{"compound": "C6H14Fe2N4O4Se2", "space_group": "No. 2", "method": "r2SCAN+D3(BJ)", "formation energy [eV per atom]": -0.22}